Computed values

With r2SCAN, we obtain for TaNb2AsP2 in Cm a calculated band gap of 0.00 eV.

With PBEsol, we obtain for BaTaPO2 in P4/mmm an atomic volume of 16.9 Å³/atom.

Calculations on CdAl2O4 in Fd-3m (on the lattice of ZnAl2O4) with CHGNet 0.3.0 (machine-learned potential) yield an aggregate compressional wave velocity VP of 7.524 km s⁻¹, a polycrystalline transverse sound velocity of 2.564 km s⁻¹ and an elastic-constant Debye temperature TD of 406.2 K.

Calculations on ScAlO3 in R32 (R3 order with 29% unlike pairs) with PBEsol yield a ΔEf of -3.32 eV atom⁻¹.